With HSE06 hybrid DFT, we obtain for CdZnSi2N4 [Pc, #7] a magnetic moment of 0.00 μB/atom.